Simulation summary

1. monoclinic ZrO2 (space group P21/c): LDA aggregate shear modulus 95.8 GPa, Young's modulus of a randomly oriented polycrystal 245 GPa, Poisson's ratio (polycrystalline average) 0.278, elastic tensor component C11 311 GPa, elastic tensor component C12 179 GPa, elastic tensor component C13 88.7 GPa [experiment: shear modulus 97 GPa (monoclinic, polycrystal, extrapolated to zero porosity), Young's modulus 240 GPa (monoclinic, ceramic), Poisson's ratio 0.3 (monoclinic, ceramic)]
2. GdPdBi (space group F-43m): B3LYP Gd spin moment 7.06 μB
3. Y2C electride (space group R-3m): BLYP ΔEf -0.37 eV per atom
4. Ta2AlC MAX phase (space group P63/mmc): r2SCAN+D4 a-axis lattice constant 3.070 Å, c-axis lattice parameter 13.907 Å [experiment: a = 3.07, c = 13.8 Å (MAX phase)]